Within DFT (r2SCAN), AlGaSb2 (P2_1/m) is found to have a mass density of 4.774 g/cc, an average distance from each atom to its closest neighbor of 2.593 Å, a lattice parameter a of 7.557 Å, a unit-cell parameter b of 4.372 Å, a c of 7.592 Å and a lattice parameter β (conventional cell) of 109.3 °.

Within MACE-MPA-0+D3(BJ) (machine-learned potential), Zn2Ge2P2SbAs (P1) (+1.6% biaxial strain in the (001) plane) is found to have a strain energy Es of 2.615 meV/atom and an average in-plane stress (tensile positive) of 1.171 GPa.

Within TASK, hexagonal CdS is found to have a calculated minimum vertical band gap of 2.668 eV. In the lab, it shows a band gap of 2.4 eV (295 K).

MoZrHfN3 (P-6m2) was studied in vdW-DF3-opt1, where its calculated Eg equals 0.0 eV.